According to r²SCAN+rVV10, the (10-14) surface of Li4MgTe3 (R-3m) has an ionization potential of 4.80 eV. According to r²SCAN+rVV10, a (100)-oriented surface of BiLiSe₂ (P4₁2₁2, #92) has an ionization potential of 5.10 eV. At the r2SCAN level, a (001)-oriented surface of PtMgO₃ (C2/m, #12) shows an ionization potential of 4.29 eV. At the r2SCAN level, the (110) surface of ZnGaGeN3 (Pna21) shows an ionization potential of 5.40 eV. At the PBEsol level, a (021)-oriented surface of α-PbO2-type GeO₂ (Pbcn, #60) shows an ionization potential of 8.12 eV. According to r2SCAN, a (121)-oriented surface of YAP (AlYO₃) has an ionization potential of 6.65 eV. According to r²SCAN+rVV10, a (0001)-oriented surface of GaTe (P3̄m1, #164) has an ionization potential of 5.07 eV. In the lab, GaTe (C2/m) shows an ionisation energy of 4.95 eV. According to r2SCAN, a (010)-oriented surface of Al₃BeAs₃S (Pmn2₁, #31) has an ionization potential of 5.52 eV.